Computed values

## In2Al5P3As4 (R3m), arsenic-site antimony (site 3 of 4), substituted fraction x = 1/12
SOGGA11 results
remark: doubtful: it includes the strain energy of another functional's geometry
ΔE_sub: 0.85 eV

## NaGaGeO4 (I-4), Cd substituting for Ga, 1 in 5
PBEsol+D3(BJ) results
remark: doubtful: it includes the strain energy of another functional's geometry
ΔE_sub: 4.53 eV

## n = 2 Ruddlesden–Popper Sr3Ti2O7, oxygen-site hydrogen (site 2 of 3), substituted fraction x = 1/14
GGA-PBEsol results
remark: doubtful: the cell isn't fully relaxed
ΔE_sub: 4.46 eV

## Ba2Ag4Bi3Sb (barium silver bismuth antimonide) (C222), bismuth-site germanium (5-fold site), substituted fraction x = 1/9
GGA-PBEsol results
ΔE_sub: 0.13 eV